CsKIn2O2 (Cm, monoclinic) by DFT (PBEsol) -> volume 25 A^3/atom
WC-type ZrSe (P-6m2) by r2SCAN meta-GGA -> volume 20 A^3/atom
Mn4Al4Si3Ge (I4mm, tetragonal) by SevenNet-l3i5 (machine-learned potential) -> volume 14 A^3/atom
Hg3NI3 (Pm, monoclinic) by DFT (PBEsol) -> volume 30 A^3/atom